When AgGaS2 (I-42d) is measured, the formation enthalpy is -302.8 kJ/mol (298 K, EMF).
Q: What does r²SCAN give for AgGaS2 (P63/mmc)?
A: The ΔEf is -0.4 eV atom⁻¹.

Q: What does r²SCAN give for Ta₄Si₃ (I4̄3d)?
A: The ΔEf is -0.4 eV atom⁻¹.

Task: estimate the r²SCAN result for Mn₃CuC (Pm3̄m).
Answer: ΔEf 0.0 eV atom⁻¹

Task: estimate the r²SCAN result for Mn₃Ag (Cmcm).
Answer: ΔEf 0.1 eV atom⁻¹

Task: estimate the r²SCAN result for CaMgRh₂O₅ (C2/m).
Answer: ΔEf -1.9 eV atom⁻¹

Q: What does r²SCAN give for Mg₃Ag₂ (I4/mmm) (NM calculation)?
A: The ΔEf is -0.2 eV atom⁻¹.

Task: estimate the r²SCAN result for AlB₃O₆ (C2/c).
Answer: ΔEf -2.7 eV atom⁻¹

Q: What does r²SCAN give for KSrTiRuO6 (F-43m)?
A: The ΔEf is -2.4 eV atom⁻¹.

Q: What does r²SCAN give for Ag₂PtZrO₅ (P4/mcc)?
A: The ΔEf is -1.3 eV atom⁻¹.

Q: What does r²SCAN+rVV10 give for BiAuSc₂O₆ (Imm2)?
A: The ΔEf is -2.3 eV atom⁻¹.

Task: estimate the r²SCAN+rVV10 result for Pt₂SnVSe₆ (P3m1).
Answer: ΔEf -0.5 eV atom⁻¹

Task: estimate the r²SCAN result for YZnGaO₄ (P2₁/c).
Answer: ΔEf -2.6 eV atom⁻¹

Q: What does r²SCAN+rVV10 give for FeGa₂S₅ (Pnma)?
A: The ΔEf is -0.6 eV atom⁻¹.

Task: estimate the r²SCAN+rVV10 result for NaMoGeP3 (P3m1).
Answer: ΔEf -0.4 eV atom⁻¹

Task: estimate the r²SCAN+rVV10 result for SiSe₃ (Cc).
Answer: ΔEf -0.3 eV atom⁻¹

Task: estimate the r²SCAN+U result for Fe₂AlVO₆ (Pna2₁).
Answer: ΔEf -2.3 eV atom⁻¹

Task: estimate the r²SCAN+rVV10 result for BiInNbTe₅ (P1).
Answer: ΔEf -0.4 eV atom⁻¹

Q: What does r²SCAN give for Sc5Ge2 (Ibam)?
A: The ΔEf is -0.6 eV atom⁻¹.

Task: estimate the r²SCAN result for CoB (Cmcm) (NM calculation).
Answer: ΔEf -0.3 eV atom⁻¹

Task: estimate the r²SCAN result for K₂BaBi₃MnFe₅O₁₅ (Pmmn).
Answer: ΔEf -1.7 eV atom⁻¹

Task: estimate the r²SCAN+U result for NiSc2O3(O2) (C2/c).
Answer: ΔEf -2.6 eV atom⁻¹

Q: What does r²SCAN+rVV10 give for V₃AlBi (I4/mmm)?
A: The ΔEf is -0.1 eV atom⁻¹.

Task: estimate the r²SCAN result for YVCo₃ (P6̄m2).
Answer: ΔEf 0.0 eV atom⁻¹

Task: estimate the r²SCAN+rVV10 result for AuCrSnTe₅ (P2₁/m).
Answer: ΔEf -0.2 eV atom⁻¹